First-principles data

Calculations on a thin film exposing the (10-10) face of AlSiO3 (about 8 Å thick, orientation given in the ordered crystal's axes, with sulfur in place of the outermost oxygen) with DFT-PBEsol yield a mean distance to the closest neighbouring atom of 1.809 Å, a distance between the outermost atomic planes of 8.038 Å and a nearest-neighbour distance from a substitution site to the rest of the slab of 2.154 Å.
With DFT-r2SCAN, we obtain for the (001) surface of ordered PbS0.25Se0.75 (P2_1/m, no. 11) (12.1 Å thick) a calculated smallest direct gap of 1.385 eV.
With HSE12s, we obtain for an atomically thin sheet of germanium(II) iodide (P-3m1, no. 164) (2 ML) a calculated E_gap of 2.70 eV.
With DFT-HSE06, we obtain for a Pd atom occupying an Ag lattice site in AgCa2O6I (R3, no. 146) (1 in every 4 substituted) a calculated E_gap (HOMO-LUMO) of 1.718 eV, a total spin magnetic moment of the cell of 1 Bohr magnetons and a largest on-site spin moment of 0.831 Bohr magnetons.